Calculated properties

| formula | system | method | remark | Bader partial charge q of zirconium (ground state) [e] |
|---|---|---|---|---|
| TiN(111)/orthorhombic Hf₀.₅Zr₀.₅O₂/TiN(111) stack | Zr atom (bonded to 7 O at 2.02 to 2.36 Å; 5.3 Å into the orthorhombic Hf0.5Zr0.5O2 from the electrode's outer plane that the polarization points away from) (the higher in binding energy of 2 such) in a stack | r2SCAN meta-GGA | one small model of the interface; the stack's own moments are left out | 2.68 |